Simulation summary

orthorhombic Cs2MgTe2 in Ibam was studied in r2SCAN meta-GGA, where its shear modulus equals 6 GPa and its Young's modulus equals 15 GPa. Within r2SCAN meta-GGA, Dy3ThV4O12 in P21/m is found to have a shear modulus of 76 GPa and a Young's modulus of 202 GPa.